With r²SCAN molecular dynamics, we obtain for the recoil ejection of Br from the surface of (100) silicon substrate, originally bare with buckled dimers in a p(2×2) pattern, that has taken up 5.1 × 10¹⁴ HBr/cm² (outward normal impulse on an outermost bromine atom bound to 1 surface silicon atom, 1.18 nm² simulation cell at 0 K) (remark: not checked against measurements) an outward kinetic energy of escaped bromine (estimated, 5.062 eV recoil) of 0.19 eV and an outward kinetic energy of escaped bromine (estimated, 5.46 eV recoil) of 0.71 eV.